First-principles data

beta-elemental tin, +1% uniaxial strain along [100]; WC; density of states within about 0.2 eV of the Fermi level 0.486 states/eV per atom; mean Fermi velocity 12.46 10⁵ m/s
Ti3Fe [Immm, #71]; r²SCAN; density of states within about 0.2 eV of the Fermi level 0.969 states/eV per atom; mean Fermi velocity 2.396 10⁵ m/s
CaCu2AlS4 [I-42m, #121], on the lattice of CaAg2AlS4; HSE06 (remark: doubtful: the average over energy may be far from the value at the Fermi level itself, and can even change the other way); density of states within about 0.2 eV of the Fermi level 0.302 states/eV per atom
ScPd5As [P4/mmm, #123]; HSE06; density of states within about 0.2 eV of the Fermi level 0.166 states/eV per atom
ordered IrIn0.5Al0.5 [P4/mmm, #123]; AM05; density of states within about 0.2 eV of the Fermi level 0.324 states/eV per atom; mean Fermi velocity 7.297 10⁵ m/s
MoIr2Al [P4/mmm], on the lattice of MoNi2Al; SCAN; density of states within about 0.2 eV of the Fermi level 0.270 states/eV per atom; mean Fermi velocity 7.475 10⁵ m/s
La2AsSe [P4/mmm, #123]; r²SCAN; density of states within about 0.2 eV of the Fermi level 0.392 states/eV per atom; mean Fermi velocity 6.643 10⁵ m/s
PbSc2RuO6 [R3, #146]; optB88-vdW; density of states within about 0.2 eV of the Fermi level 0.493 states/eV per atom; spin polarisation near the Fermi level -99.00 %; largest spin moment on one atom 1.387 μB